Calculated properties

Q: What does r²SCAN give for NaBaH3 (sodium barium hydride) in No. 74?
A: The E_b (hydrogenic acceptor) is 58.21 meV, the a_B* of a hydrogen-like acceptor is 7.2 angstrom, the donor level depth E_C − E_D (hydrogenic model) is 35.50 meV, the donor Bohr radius is 11.6 angstrom and the total (electronic + ionic) dielectric constant ε_0 for screening of a point charge is 17.2.

Task: estimate the r2SCAN+rVV10 result for ordered Cs0.75Rb0.25H in No. 229.
Answer: E_b (hydrogenic acceptor) 60.38 meV, a_B* of a hydrogen-like acceptor 9.1 angstrom, donor level depth E_C − E_D (hydrogenic model) 45.60 meV, donor Bohr radius 12.0 angstrom and total (electronic + ionic) dielectric constant ε_0 for screening of a point charge 13.3